Calculated properties

| Crystal | Space group | Method | Remark | Directionally averaged hole effective mass (harmonic mean) [mₑ] |
|---|---|---|---|---|
| monoclinic C12H16CdN2S8 | C2/m, #12 | r2SCAN+rVV10 | doubtful | 2.818 |